Crystal & Symmetry & Case & Functional & Remark & Result \\
\hline
Sc5Ge2S3 & Cmmm & (010) surface & r²SCAN & on the second side of (010), next to Sc & H2 dissociation barrier relative to the adsorbed molecule at the r2SCAN level 1.03 eV; activation barrier E_a for dissociative adsorption of H2(g) calculated with the r2SCAN functional 0.87 eV; dissociative chemisorption energy of H2 with fragments on neighbouring sites at the r²SCAN level 0.53 eV; r2SCAN TS energy for H2 dissociation relative to the gas-phase molecule and clean surface 0.87 eV \\
Cu2SeS & I-42d & (100) surface & r²SCAN & - & surface formation energy 0.47 J m-2 \\
V5O6 & C2/c & - & HSE & - & calculated minimum direct band gap 1.32 eV; calculated density 5.17 g cm⁻³; energy above the lowest-energy combination of other phases 7 meV/atom \\
Mg2SnSiP4 & I-4 & (211) surface & r2SCAN+rVV10 & - & surface formation energy 1.07 J m-2 \\
Li2Ni4GeSi & Pmmn & (001) surface & r²SCAN & - & adsorption energy of intact CO2 (r²SCAN) -0.62 eV \\
B2TeO6 & P-1 & - & r2SCAN+D4 & - & calculated density 4.24 g cm⁻³; energy above the lowest-energy combination of other phases 38 meV/atom \\
Rb3LiMgCl6 & R-3c & - & r2SCAN+rVV10 & - & net spin moment 0.00 μB/atom \\
Nd3Mn4Sn4 & Immm & - & r²SCAN & - & formation energy per atom -0.54 eV per atom \\
CsCuHfSe3 & Cmcm & (010) surface & r²SCAN & - & valence band maximum below the vacuum level 1.45 eV \\
xenotime-type LuAsO4 & - & - & r²SCAN & - & calculated density 6.87 g cm⁻³; energy of cohesion 5.63 eV per atom \\
CsAlAs2SeS4 & P1 & temperature: 300, carriers: electrons, doping: 19 & r²SCAN & - & ratio of the maximum n-type power factor along the best axis to the worst-axis power factor at the same carrier concentration (AMSET, 300 K) 25.4; maximum n-type thermoelectric figure of merit at room temperature for an assumed κ_L 0.19; electron deformation potential 1.2 eV; high-frequency dielectric constant used as input to AMSET 4.7; static permittivity entered in the AMSET transport calculation 7.1; ħω_po 22 meV \\
K3WAsSe3 & Pnma & - & r²SCAN & - & bulk elastic modulus 16 GPa \\
NaCaPd8Al2 & P4/nmm & - & r²SCAN & - & calculated density 8.51 g cm⁻³; energy above the lowest-energy combination of other phases 92 meV/atom; energy of cohesion 4.17 eV per atom; density of states at the Fermi energy 0.34 per eV per atom \\
BaPb2Hf2S7 & Cmc21 & V_S & the study of a defect in DD-RSH-CAM (with r2SCAN's lattice and size correction) & - & E_C − E_D (DD-RSH-CAM) 0.24 eV; deepest defect level from the nearest band edge (DD-RSH-CAM) 0.24 eV \\
FeIrAl2 & I4/mmm & - & r²SCAN & - & shear modulus μ 97 GPa; Young's modulus 247 GPa \\
Ge3Si37C40 & Cm & - & r2SCAN+rVV10 & - & calculated density 3.46 g cm⁻³; energy above the lowest-energy combination of other phases 28 meV/atom; energy of cohesion 6.51 eV per atom \\